Computed values

At the HSE06 level, LiSeAsS in Pm shows a computed band gap of 0.47 eV.